Task: estimate the r2SCAN+rVV10 result for Tb6OsI10 (P-1) (at 300 K).
Answer: wavenumber below which modes carry 50% of the heat in a polycrystal with 100 nm grains 23 cm^-1 and wavenumber below which modes carry 90% of the heat in a polycrystal with 100 nm grains 69 cm^-1

Q: What does DFT (r2SCAN) give for BaSi₇N₁₀ (Pc) (at T = 600 K)?
A: The wavenumber below which modes carry 50% of the heat in a polycrystal with 100 nm grains is 237 cm^-1 and the wavenumber below which modes carry 90% of the heat in a polycrystal with 100 nm grains is 566 cm^-1.

Task: estimate the r2SCAN+U result for MnWO₄ (P2/c) (at T = 600 K).
Answer: wavenumber below which modes carry 50% of the heat in a polycrystal with 100 nm grains 83 cm^-1 and wavenumber below which modes carry 90% of the heat in a polycrystal with 100 nm grains 523 cm^-1

Q: What does r2SCAN+rVV10 give for SrAl₂Se₄ (Cccm) (at T = 300 K)?
A: The wavenumber below which modes carry 50% of the heat in a polycrystal with 100 nm grains is 59 cm^-1 and the wavenumber below which modes carry 90% of the heat in a polycrystal with 100 nm grains is 187 cm^-1.

Q: What does DFT (r2SCAN) give for AgRu(PO₄)₂ (C2/m) (at T = 600 K)?
A: The wavenumber below which modes carry 50% of the heat in a polycrystal with 100 nm grains is 111 cm^-1 and the wavenumber below which modes carry 90% of the heat in a polycrystal with 100 nm grains is 351 cm^-1.

Task: estimate the DFT (r2SCAN) result for spinel-type HgAl₂Se₄ (at T = 300 K).
Answer: wavenumber below which modes carry 50% of the heat in a polycrystal with 100 nm grains 59 cm^-1 and wavenumber below which modes carry 90% of the heat in a polycrystal with 100 nm grains 148 cm^-1

Task: estimate the r2SCAN+rVV10 result for InAlSe₂ (I4/mcm) (at T = 600 K).
Answer: wavenumber below which modes carry 50% of the heat in a polycrystal with 100 nm grains 78 cm^-1 and wavenumber below which modes carry 90% of the heat in a polycrystal with 100 nm grains 205 cm^-1

Task: estimate the r2SCAN+U result for Ni₂P₅O₁₅ (P2/c) (at T = 600 K).
Answer: wavenumber below which modes carry 50% of the heat in a polycrystal with 100 nm grains 63 cm^-1 and wavenumber below which modes carry 90% of the heat in a polycrystal with 100 nm grains 199 cm^-1

Task: estimate the DFT (r2SCAN) result for BiAlO₃ (Pmc2₁) (at T = 300 K).
Answer: wavenumber below which modes carry 50% of the heat in a polycrystal with 100 nm grains 81 cm^-1 and wavenumber below which modes carry 90% of the heat in a polycrystal with 100 nm grains 426 cm^-1

Q: What does r2SCAN+U give for Ni2PdF6 (P-31m) (at 300 K)?
A: The wavenumber below which modes carry 50% of the heat in a polycrystal with 100 nm grains is 82 cm^-1 and the wavenumber below which modes carry 90% of the heat in a polycrystal with 100 nm grains is 178 cm^-1.

Q: What does r2SCAN+rVV10 give for GaSiAsSe (P3m1) (at 300 K)?
A: The wavenumber below which modes carry 50% of the heat in a polycrystal with 100 nm grains is 81 cm^-1 and the wavenumber below which modes carry 90% of the heat in a polycrystal with 100 nm grains is 137 cm^-1.

Task: estimate the DFT (r2SCAN) result for MgSnTeO₆ (P-31c) (at T = 600 K).
Answer: wavenumber below which modes carry 50% of the heat in a polycrystal with 100 nm grains 100 cm^-1 and wavenumber below which modes carry 90% of the heat in a polycrystal with 100 nm grains 266 cm^-1